Computed values

pentatitanium trisilicide in #193, vanadium diffusion via vacancies, substituting for Ti, as a complex with a vacant Ti site
functional: r2SCAN
magnetic moment of V (in the lowest state): 0 μB
relaxation volume (in the lowest state): -10.1 Å³
shortest V-Ti distance (in the lowest state): 2.52 Å
shortest V-Si distance (in the lowest state): 2.56 Å

Cu in Fm-3m, V-C pair (V on Cu's site and interstitial C), 108-site supercell, 1.83 Å apart, sharing 4 host neighbours, C beside 5 Cu
functional: r2SCAN
magnetic moment of V: 0.88 μB
magnetic moment of C: 0.05 μB

titanium aluminum nitride (Ti2AlN) in #194, vanadium diffusion via vacancies, substituting for Al, as a complex with a vacant Al site
functional: RPBE on r2SCAN geometries
magnetic moment of V (in the lowest state): 1.27 μB

NbB2 in P6/mmm, V migration by the vacancy mechanism, on Nb's site, paired with a vacancy of Nb
functional: RPBE on r2SCAN geometries
magnetic moment of V (in the lowest state): 0.41 μB